Formula, System, Theory, Remark, Result
amorphous InGaZnO4, "O atom (bonded to 2 In, 1 Ga and 1 Zn; 3.26 Å from the defect) at interstitial H (charge +1; as a hydroxyl; nearest metals Zn at 2.5 Å, Ga at 2.5 Å, In at 2.6 Å, In at 3.4 Å and In at 3.4 Å)", HSE06 on r2SCAN geometries, such values missed their lab check; a learned potential made the glass, ¹⁷O quadrupole coupling constant (C_Q) -3.80 MHz
densified amorphous SiO2, "reaction Si-O + H2O → Si-OH + H-O of one molecule with one Si-O bond, at one 1.61 Å bond picked as typical, with the attacked Si bonded to 4 O, and the leaving O to 2 Si at an angle of 143° to the bond", PBE0-D3(BJ) on r2SCAN+rVV10 geometries, the same calculation in r2SCAN+rVV10 missed its lab check on reaction energies; the glass is a bond-switching model, energy of the product minus that of the free molecule plus the empty glass 1.00 eV